Computed values

| compound | case | method | remark | electronic energy of the quartet relative to the sextet [eV] |
|---|---|---|---|---|
| gaseous Cr(C6H6)⁻ | sextet, in loosely held pieces, anion of: (benzene)chromium | B2GP-PLYP-D3(BJ)//ωB97X-D3(BJ) | the quartet is spin-contaminated, so the true gap may differ much | 0.83 |